Computed values

| crystal | case | method | remark | result |
|---|---|---|---|---|
| wurtzite GaN with substitutional Ca on 6.25% of cations, charge-compensated by N vacancies on 2.08% of the N sublattice | fully relaxed, single Ga45Ca3N47 SQS | PBEsol | the same calculation in HSE06 missed its lab check | calculated band gap (counting any defect levels) 0.95 eV |
| gas-phase reaction AgCl → Ag + Cl | - | a collision-limit estimate on CCSD(T)//PBE0-D3(BJ) | not checked against measurements | log10 of an upper bound on the high-pressure rate constant in s⁻¹ (200 °C) -18.8; log10 of an upper bound on the high-pressure rate constant in s⁻¹ (300 °C) -13.0; log10 of an upper bound on the high-pressure rate constant in s⁻¹ (400 °C) -8.9 |